First-principles data

* beta-lithium aluminum hydride: HSE06 calculated band gap 5.0 eV
* (110)-oriented Ca3PtN surface (Pm-3m, no. 221): r²SCAN+rVV10 surface energy per unit area 0.9 J m⁻²